Simulation summary

compound, space group, system, functional, remark, result
TiSi2O6, C2, +1.6% uniaxial strain along [010], GGA-PBEsol, -, lattice constant a 9.390 Å; lattice constant b 5.045 Å; lattice constant c 5.700 Å; density 2.461 g/cm³; mean distance to the nearest neighbour 1.647 Å; shortest distance from Ti to its first shell of neighbours 1.803 Å
Cd4HgSe5, I-4m2, +1% biaxial strain in the (100) plane, r²SCAN, -, volume 29.4 Å³ per atom
Ge2Bi3SbTe8, -, "atomically thin sheet, in-plane εxx = εyy = -3%", HSE06@PBE, -, ionization potential 4.72 eV
tetragonal zirconia, -, -, mBJ, doubtful, hole mass (harmonic mean over directions) 1.504 m_e